rhombohedral graphite (C), +3.38% shear strain between [1-100] and [11-20]; r2SCAN+rVV10; E(ε) − E(0) 14.35 meV per atom; shear component of the stress tensor 15.57 GPa
Mg₂CdHgS₂Se₂ (Pmm2), +3% biaxial strain in the (010) plane, other dimensions held; r2SCAN meta-GGA; E(ε) − E(0) 16.86 meV per atom; half-trace of the in-plane stress tensor (compression negative) 3.283 GPa